Simulation summary

| Compound | System | Theory | Remark | Result |
|---|---|---|---|---|
| InAs(110) (clean surface) | In atom (in C2H6In; bonded to 2 C, and to As of the surface) of the adsorbed product of the step InMe3 → InMe2* + Me*, coverage 0.64 × 10¹⁴ cm⁻² | PBEsol ΔSCF on r2SCAN+rVV10 geometries | not checked against measurements; the product may have lower forms | core-level shift (CLS) of In 3d5/2 relative to indium coordinated by 3 C in a free trimethylindium molecule -1.02 eV |
| bare C54-TiSi2(001) | In atom (bonded to Si of the surface) of reacted InCl3 (split into In (on Si) and 3 × Cl (on Ti)), coverage 0.64 per nm² | RPBE ΔSCF on r2SCAN+rVV10 geometries | not checked against measurements; the thin slab distorts; the surface is metastable, as it has a lower form; other products may be lower | shift in In 3d5/2 core ionisation energy (binding energy plus adsorbate-free surface work function) relative to indium attached to 3 Cl in InCl3 gas -4.89 eV |
| (111) facet of In2O3 in the bixbyite structure, hydroxylated to 3.4 bridging OH per nm² | In atom (in C2H6InO3; bonded to 2 C, and to 2 O of the surface) of the adsorbed product of the step O-InMe2* + O3 → O-InMe(CH2-OOOH)* (earlier: InMe3 binds at O-H and loses Me as CH4), coverage 0.56 × 10¹⁴ cm⁻² | HSE06 ΔSCF on r2SCAN+rVV10 geometries | its lab check passed, but had no case like this; the product may have lower forms | ΔEB(In 3d5/2) relative to the substrate line 1.00 eV |
| bare InP(110) | In atom (in C2H6In; bonded to 2 C, and to P and In of the surface) of reacted InMe3 (split into C2H6In (on In and P) and CH3 (on P)), coverage 0.68 per nm² | HSE06 ΔSCF on r2SCAN+rVV10 geometries | its lab check passed, but had no case like this; other products may be lower | ΔEB(In 3d5/2) relative to the substrate line -0.76 eV |
| a-InGaZnO4 functionalized with OH at 6.9 groups/nm² | In atom (in ClHInO; bonded to O and Cl, and to 3 O of the surface) of the adsorbed product of the step O-InCl2* + H2O → O-InCl(OH)* + HCl (earlier: InCl3 monomer binds at O-H and loses Cl as HCl), coverage 0.86 × 10¹⁴ cm⁻² | PBEsol ΔSCF on r2SCAN+rVV10 geometries | its lab check passed, but had no case like this; one small patch, and a learned potential made the glass; the surface is metastable, as it has a lower form; the product may have lower forms | ΔEB(In 3d5/2) relative to the substrate line 0.91 eV |